DFT results

We ran r2SCAN on Zn4Be3Ge3O12S in P-43n, cubic and found that its bulk modulus is 125 GPa. We ran HSE06 on Li3Zn4NbSe4S4 in P-4, tetragonal and found that its calculated least direct gap is 2.20 eV. We ran r2SCAN on TiTa2Bi in P4/nmm, tetragonal and found that its volume is 21 Å³ per atom. When Ta4AsSe in P4mm, tetragonal is calculated with r2SCAN+rVV10, the energy of formation is -0.5 eV per atom. When La2UO6 in Cc, monoclinic is calculated with r2SCAN, the net moment is 0.0 μB per atom. When ZnBeS2 in Pmc21, orthorhombic is calculated with DD-RSH-CAM with spin-orbit coupling, the calculated excess of the least direct gap over the band gap by DD-RSH-CAM is 0.10 eV. We ran r2SCAN on PmAlO3 in I4/mcm, tetragonal and found that its energy of formation is -3.6 eV per atom. When Li2ScHfN3 in R3m, rhombohedral is calculated with HSE06, the calculated least direct gap is 3.26 eV and the calculated band gap with spin-orbit coupling is 2.40 eV. We ran r2SCAN on a (311)-oriented surface of NiGe2 (nickel digermanide) in Cmce, orthorhombic (ISPIN = 1) and found that its work function is 4.7 eV. When ZrSe2 (zirconium diselenide) in P63mc, hexagonal is calculated with optB86b-vdW, the energy of formation is -1.4 eV per atom. We ran r2SCAN+rVV10 on V18Te17 in P-6m2, hexagonal and found that its energy of formation is -0.5 eV per atom. When Re3TcC2 in Pmc21 is calculated with r2SCAN, the net moment is 0.0 μB per atom.